Computed values

compound; space group; system; method; remark; static permittivity; observed
Bi2GeO5; Cmc21; +0.75% biaxial strain in the (100) plane; r2SCAN meta-GGA; -; 32.2; -
orthorhombic Bi2O2S; Pnnm, #58; under 4 GPa pressure; r2SCAN meta-GGA; -; 180.3; -
tetragonal CsSrH2F; P4/mmm, #123; -; r²SCAN+D3(BJ)-ATM; -; 13.9; -
monoclinic KNa2Au3C6 (potassium sodium gold carbide); C2/m, #12; -; DFT (PBEsol); -; 9.0; -
tetragonal ordered Ba0.5Sr0.5WO4; I-4, #82; -; DFT (PBEsol); -; 9.5; -
PbBe3TeSSe2; Cm; -; r2SCAN meta-GGA; -; 12.6; -
rhombohedral ZnHfO3 (zinc hafnium oxide); R3c, #161; fixed ZnGeO3 cell; DFT (PBEsol); -; 13.9; -
AlN; Fm-3m; -; r2SCAN meta-GGA; -; 17.9; AlN (wurtzite, P63mc): static permittivity = 9.14 (average)
monoclinic K4SiCN4; C2/m, #12; -; DFT (PBEsol); doubtful; 8.3; -
monoclinic ordered Mg1.5Zn0.5SiO4; Cm, #8; -; DFT (PBEsol); -; 15.8; -
monoclinic Mg4AsPN6; Cm, #8; -; DFT (PBEsol); -; 9.2; -
monoclinic BiSb3O8; C2, #5; -; r2SCAN meta-GGA; -; 20.6; -
cubic KCaIrH6 (potassium calcium iridium hydride); F-43m, #216; -; N12; -; 10.5; -
BaPbHgO2Br2; Cm; -; r2SCAN meta-GGA; -; 14.7; -
monoclinic AlTaO4 (aluminum tantalum oxide); P2/c, #13; fixed AlVO4 cell; r2SCAN meta-GGA; -; 17.3; -
orthorhombic CaZnHf2O6 (calcium zinc hafnium oxide); Imm2, #44; -; DFT (PBEsol); -; 32.4; -
trigonal ordered Ba0.5Sr0.5AlGaO4; P-3, #147; -; r²SCAN+D4; -; 13.6; -
K3AgZn2Se4; Cm; -; r2SCAN meta-GGA; -; 10.9; -
monoclinic La3NOSeS; Cm, #8; -; DFT (PBEsol); -; 20.2; -
Cd5In2S8; I-4m2; -; r2SCAN meta-GGA; -; 9.4; -
orthorhombic Al2NP; Pmc21, #26; -; DFT (PBEsol); doubtful; 12.3; -
rhombohedral NaScBi2O6 (sodium scandium bismuth oxide); R3, #146; (0001)-plane biaxial strain: +1.5%; r²SCAN+D3(BJ); doubtful; 22.6; -
orthorhombic ordered Ga0.2Al0.8N; Imm2, #44; -; r2SCAN meta-GGA; -; 8.3; -
monoclinic ordered AlSi0.75Ge0.25P; Cm, #8; -; DFT (PBEsol); doubtful; 12.1; -
orthorhombic ordered Mg0.4Cd0.4Hg0.2Se; Imm2, #44; -; r2SCAN meta-GGA; -; 10.3; -
RbO; Cmce; -; r²SCAN+D3(BJ)-ATM; -; 6.0; -
Zn3CdO2Se2; C2; -; r2SCAN meta-GGA; doubtful; 11.8; -
rhombohedral LaZnPO; R-3m, #166; -; r2SCAN meta-GGA; -; 19.6; -
Zn4SeTe3; Pmm2; -; DFT (PBEsol); doubtful; 11.4; -
AgAlSnTeS3; P1; -; DFT (PBEsol); doubtful; 11.6; -
monoclinic KTlS5 (potassium thallium sulfide); Cm, #8; -; r2SCAN meta-GGA; -; 9.4; -
monoclinic Na2ThPbSeS3; Pm, #6; -; r2SCAN meta-GGA; -; 21.1; -